Computed values

HSE06 (relaxed in HSE06) predicts that substitutional N at the O site in low-density amorphous InGaZnO4 (ρ = 4.75 g/cm³) (parent site O, CN = 3: Ga (1.80 Å), Zn (1.91 Å), Zn (2.10 Å)) (remark: a learned potential made the glass; not checked against measurements, and a related check on crystals missed; the RPA puts such levels lower in energy; one site in one model) has a trap depth E_c − E_t (1+/1−) of 1.01 eV.
DFT-r2SCAN predicts that H interstitial in amorphous In-Ga-Zn-O (In:Ga:Zn = 5:1:6) (mean of the values at the individual sites) (remark: a learned potential made the glass; not checked against measurements; the RPA puts such levels lower in energy; some of its traps are shallow in r2SCAN, and may ionise in a larger cell) has a trap depth E_c − E_t (1+/1−) of -0.97 eV and a +1/-1 defect level depth below the conduction band edge (positive = below E_C), after any hop to a lower-energy site in each charge state of -0.96 eV.
DFT-r2SCAN gives interstitial molecular O2 in amorphous In-Ga-Zn-O with In:Ga:Zn of 3:1:1 (void-adjacent site where it sits as triplet O2 in charge state 0, neither O bonded to a metal) (remark: a learned potential made the glass; not checked against measurements, and a related check on crystals missed; one site in one model) a trap depth E_c − E_t (0/2−) of -0.08 eV.
dielectric-dependent range-separated hybrid r2SCAN gives Sn on N's site in free-standing monolayer h-BN (remark: the conduction band edge is a weakly bound state; such values missed their lab check) a trap depth E_c − E_t (1+/0) of 5.32 eV and a trap depth E_c − E_t (0/1−) of 2.82 eV.